Calculated properties

According to optB88-vdW//r²SCAN+rVV10, the reaction MoO2(acac)2 → C10H13MoO6* + H* (by C-H scission; MoO2(acac)2 = bis(acetylacetonato)dioxomolybdenum) at a full inhibitor layer of (dimethylamino)trimethylsilane (bound by SiMe3(NMe2) → SiC5H14N* + ½ H2; 2.0 per nm²) on bare W(110) slab (1.48 nm² surface unit cell) (remark: not checked against measurements) has an apparent activation energy relative to the separated reactants of 0.15 eV, an activation barrier relative to the adsorbed state of 2.63 eV, a change in transition-state energy due to the inhibitor (inhibited − uninhibited, most favorable site on each) of 5.33 eV and a reaction energy with the products still adsorbed, referenced to the separated reactants of -0.56 eV.